Calculated properties

Formula & Symmetry & Case & Method & Remark & Result \\
\hline
Ru substituting for Al at the coincidence interface of Al3Sc(111) with two sheets of graphene & - & substituting for Al 2.4 Å from the interface plane, one solute atom per 0.87 nm², matched at 3:16 surface cells, rotated by 30°, graphene strained by 1.8% and 1.8% & r2SCAN+rVV10 & not checked against measurements; an idealized interface, with no sites tried inside the graphene; an atom of the other material was displaced; the solute relaxes over 1 Å off that site & E_seg relative to a substitutional site in bulk Al3Sc (negative if bound) 0.08 eV \\
amorphous mixed oxide of indium, gallium and zinc in the atomic proportions 1:4:1 & - & In atom (bonded to 5 O and 1 H; to 6 O without the defect; 1.87 Å from the defect) at an O vacancy holding one H (charge +1; as H on metal; the missing O was bonded to 1 In, 1 Ga and 1 Zn; nearest metals Ga at 1.9 Å, In at 2.1 Å, Zn at 2.2 Å, Ga at 3.5 Å and Zn at 3.6 Å) & DFT (r2SCAN) & such values missed their lab check, which had only other elements; a learned potential made the glass & nuclear quadrupole interaction constant C_Q(¹¹⁵In) 167 MHz; asymmetry ηQ of the quadrupole coupling tensor 0.63 \\
bare Ir(111) & - & C atom (in C2CoNO3; bonded to O and Co, and to Ir of the surface) of reacted Co(CO)3(NO) (split into C2CoNO3 (on Ir) and CO (on Ir)), coverage 0.98 per nm² & RPBE ΔSCF on r2SCAN+rVV10 geometries & not checked against measurements; other products may be lower & C 1s CLS with the bare substrate's work function added, vs. gaseous Co(CO)3(NO) (C site bonded to O and Co) -2.70 eV \\
amorphous SiO2 with 4.1 OH/nm² & - & band of the O-H stretch of hydrogen-bonded OH bonded to Si (the highest in wavenumber of 3 such; one mode per cell) at the reacting site after the step O-H* + SiMe3(OMe) → O-SiMe2(OMe)* + CH4, cell area 1.5 nm² & DFT-PBEsol & not checked against measurements; one small patch, and a learned potential made the glass; the product may have lower forms & surface-normal component of the infrared intensity per cell 10 km/mol \\
zinc(II) oxide & - & Li_Zn–Li_i complex, charge 0, Cs symmetry, local vibrational mode: the highest of 8, shared by the defect's Li and Li & HSE06 at r2SCAN's lattice & its lab check passed, but had no case like this; the structure may be metastable in r2SCAN & harmonic wavenumber ν̃ 727 cm-1 \\
cubic niobium metal & Im-3m & Nb-site Sb impurity at the edge dislocation (b = 1/2⟨111⟩), dislocation with b = 1/2⟨111⟩ lying along ⟨112⟩ in the (110) slip plane, defect–image distance 8.0 Å along the line & DFT-PBEsol & - & nearest-neighbor distance of Sb at the dislocation core 2.82 Å; Löwdin charge on Sb at the dislocation core -0.08 e; distance of the lowest-energy site from the dislocation core centre 1.9 Å; excess Voronoi volume of its most stable site in the clean dislocation core 12.2 % \\
bare hexagonal La2O3(0001) & - & surface O atom (bonded to 3 La, and to Si of the adsorbate; 0.4 Å above the adsorbate-free surface's top heavy atom) beside reacted SiMe3Cl (split into C3H9Si (on O) and Cl (on La)), coverage 0.83 per nm² & PBEsol ΔSCF on r2SCAN+rVV10 geometries & its lab check passed, but had no case like this; the substrate's O line converged slowly; other products may be lower; a little less sure, as it converged slowly & EB(O 1s) − EB(substrate O 1s) 1.88 eV \\
diamond-cubic Ge & Fd-3m & interstitial Pt, neutral, 1e20 defects/cm³ & PBEsol (partly with r2SCAN force constants) + T-matrix and Boltzmann transport & the same calculation in r2SCAN missed its lab check; from a small supercell, whose images affect the defect strongly; the host's gap nearly or wholly closes in this functional; rough, as an atom is too loosely held to be harmonic; sensitive to a small gap between the defect's levels & average rate of phonon scattering by defects at 0.5 THz 0.22 ns⁻¹; average rate of phonon scattering by defects at 1 THz 85 ns⁻¹; average rate of phonon scattering by defects at 1.5 THz 30 ns⁻¹; average rate of phonon scattering by defects at 2 THz 75 ns⁻¹; average rate of phonon scattering by defects at 3 THz 88 ns⁻¹; average rate of phonon scattering by defects at 4 THz 58 ns⁻¹ \\
entrance-channel complex of the gas-phase MoI4 + SiH(CH3)3 → MoHI3 + SiI(CH3)3 exchange reaction & - & on the triplet surface & r2SCAN-D4//ωB97X-D3(BJ) & not checked against measurements & enthalpy minus the summed enthalpies of the isolated reactants, all at 298 K -30.7 kJ mol⁻¹ \\
(01-12)-oriented Cr2O3 with a clean surface & - & reaction Cr(CH3COO)3* + 3 H* (on O) → Cr vacancy holding 3 H + Cr(CH3COO)3(g) at a top Cr atom (originally bonded to 5 O), 1.32 nm² surface cell & r2SCAN+rVV10 & not checked against measurements; a state may be metastable; the last uptake includes an O atom's return to its site & E_des of the etch product 6.09 eV \\
H/Ag(111) with 27.8 H atoms nm⁻² adsorbed on the originally clean surface & - & 0.86 nm² surface cell & r2SCAN+rVV10 & a rebuilt layer, which a real surface needn't reach & average Bader effective charge of introduced H bonded to 4 Ag, at least one at a height exceeding 0.6 Å above that H -0.25 e; avg. H-Ag bond length (added H bonded to 4 Ag, ≥1 of them over 0.6 Å above it) 1.935 Å \\
cubic yttrium(III) oxide & Ia-3 & Sb_Y defect, 6-fold O-coordinated Y site, mean distance 2.28 Å, total magnetic moment 0 μB for q = 0 and 1 μB for q = -1, metastable configuration for q = -1 & HISS & one charge is never the lowest (negative U); this method missed its lab check & (-/0) thermodynamic transition level above the valence band edge 5.55 eV; (-/0) thermodynamic transition level below the conduction band edge 0.87 eV \\
alpha-aluminium oxide & R-3c & Hf_Al–O_i complex, spin-1/2 center with charge +2 and roughly C1 symmetry & PBEsol on HSE06 geometries & - & total net spin on aluminum atoms 0.01 electrons; total net spin on hafnium atoms 0.00 electrons; total net spin on oxygen atoms 0.99 electrons \\
MoOCl4/SiH3Cl thermal ALD process for MoSi2 on Si-terminated hexagonal MoSi2(10-11) & - & doses: 10 Pa for 2 s then 100 Pa for 10 s, with 5 s purges & a mean-field microkinetic model on RPBE//rev-vdW-DF2 (worse than guessing on published processes) & this model missed its lab check; some by-products' volatility is assumed; saturation is unsure, as dense layers rebuild the surface; no growth of MoSi2, with solid MoCl2 favoured; that may be false, as this functional puts deposition too far uphill & net growth per cycle (GPC) of Mo at 100 °C -0.021 atoms/nm²; net growth per cycle (GPC) of Si at 100 °C -0.042 atoms/nm² \\
slab model of the monoclinic HfO2 (001) surface (P21/c, free-standing, 6 cation layers) & - & 2×1 cell with bare faces: 2 In substituted for Hf, 1 V_O, 53 Å² cell, dopant layer = 2nd cation layer from the surface & one-shot HSE06 on r2SCAN+rVV10 orbitals and geometries & not checked against measurements; the k-mesh can miss a band edge & dopant-side surface ionization potential 8.15 eV; ionization energy I of the face farther from the dopants 7.78 eV; dopant-side electron affinity 4.05 eV; χ (surface far from the dopants) 3.67 eV; computed band gap (counting any surface states) 4.1 eV \\
amorphous indium-gallium oxide (3:1 In:Ga) & - & O atom (bonded to 3 In and 1 Ga; 3.56 Å from the defect) at interstitial H (charge +1; as a hydroxyl; nearest metals In at 2.6 Å, Ga at 2.6 Å, Ga at 2.7 Å, In at 2.9 Å and In at 2.9 Å) & HSE06 on r2SCAN geometries & such values missed their lab check; a learned potential made the glass & ¹⁷O NMR quadrupolar coupling parameter C_Q 1.16 MHz \\
bare Cu(100) & - & ordered monolayer of the phosphonic acid C12H24F3O3P (R-PO(OH)2 → RPO3H* + ½ H2, R = 12,12,12-trifluorododecyl), 3.94 molecules per nm², 1 per cell & r2SCAN+rVV10 on rev-vdW-DF2 geometries & not checked against measurements & reaction energy per molecule relative to the uncoated surface and gas-phase molecules (negative = favorable) -2.96 eV; work function of the unfunctionalized surface 4.66 eV \\
ZB AlN containing 4.17% strontium and 4.17% germanium (cation basis) & - & relaxed lattice parameters and positions (zero stress), one Al44Sr2Ge2N48 SQS, no configurational averaging & DFT (LDA) & not checked against measurements & energy relative to the wurtzite phase 61.0 meV per formula unit \\
clean Si(100)-p(2×2) with buckled dimers & - & band of the N-C stretch of CH3 bonded to N (mixed with the N-C stretch of CH2 bonded to C and N; rock of CH3 bonded to N; the higher in wavenumber of 2 such; one mode per cell) at the reacting site after the step Hf(NEtMe)4 → Hf(NEtMe)3* + NEtMe*, cell area 1.2 nm² & DFT-PBEsol & the product may have lower forms & mean bond length ⟨r⟩ of the stretching bonds 1.439 Å \\
Ga_Hf near the a-HfO2/a-InGaZn4O7 interface & - & within a-HfO2, 6.0 Å beyond interface 2, first shell of 6 O & hybrid DFT (HSE06) & one site in one model; involves a charge at which the stack's own anions bond to each other; this method missed its lab check; includes rebonding & ΔQ (+1/-1) 11.9 amu^½ Å \\
cubic boron nitride & F-43m & Ni_B defect, overall spin moment 2 μB when the defect charge is +1, 3 μB when it is 0 & DD-r2SCAN & such values missed their lab check & photon energy of vertical emission on electron capture at charge +1, if radiative 5.94 eV; vertical optical ionization energy, electron to the conduction band, initial charge state 0 6.63 eV; vertical optical ionization energy, hole to the valence band, initial charge state +1 0.74 eV \\
the reaction CNH* → CN* + H* on Al/Ru-terminated RuAl(110) & - & - & r2SCAN+rVV10//rev-vdW-DF2 & the same calculation in rev-vdW-DF2 missed its lab check; the slab's lower magnetic state isn't used & reaction barrier measured from the adsorbed reactant 0.63 eV \\
5-atom antimony cluster supported on monolayer PtSe2 in the 1T phase & - & most favorable stacked or standing-up configuration & r2SCAN+rVV10 & - & d_min(Sb-Sb) in the cluster 2.83 Å; shortest distance to a surface Se atom 2.76 Å; sum of the Bader charges of the cluster atoms 0.40 e; net spin magnetisation of the cluster by Hirshfeld partitioning 0.3 Bohr magnetons; E_adh (vs. isolated cluster at its as-adsorbed geometry, positive if bound) 1.07 eV \\
Mg-Hf co-doped h-BN-like Al0.75Sc0.25N (4.17% Mg, 4.17% Hf of cation sites), constrained to be planar & - & relaxed lattice parameters and positions (zero stress), one Al32Sc12Hf2Mg2N48 SQS, no configurational averaging & DFT (r2SCAN) & the same calculation in HSE06 missed its lab check & computed band gap (counting any defect levels) 2.1 eV \\